Simulation summary

ZrPd₆Cu (P4/mmm, No. 123) / DFT (r2SCAN) / formation energy -0.47 eV per atom
ordered Mg₀.₅Cd₀.₅GeP₂ (I4̄, No. 82) / DFT (r2SCAN) / formation energy -0.29 eV per atom
L10 MnGa (P4/mmm) / DFT (r2SCAN) / formation energy -0.23 eV per atom
CaPtGe₃ (I4mm, No. 107) / DFT (r2SCAN) / formation energy -0.60 eV per atom